First-principles data

## 3R-silver indium oxide, -1.2% uniaxial strain along [1-100]
r2SCAN results
strain energy: 0.944 meV atom⁻¹
σ<sub>uniaxial</sub> (tensile > 0): -1.704 GPa

## Na2CdSnS3Se (space group Cm)
GW (G0W0 from HSE06) results
calculated VBM–CBM gap: 3.1 eV

## hexagonal Y<sub>2</sub>Cl<sub>3</sub>I<sub>3</sub> (space group P-6, no. 174)
SG4 results
orientationally averaged electronic relative permittivity ε<sub>r</sub>,∞: 4.940
zero-frequency electronic refractive index (directional average): 2.223
Δn (n<sub>e</sub> − n<sub>o</sub>): 0.173

## triclinic HfNbSn<sub>2</sub>S<sub>4</sub>Se<sub>4</sub> (space group P-1, no. 2)
MS-B86bl results
remark: doubtful: it includes the strain energy of another functional's geometry
formation energy per atom: -0.6 eV per atom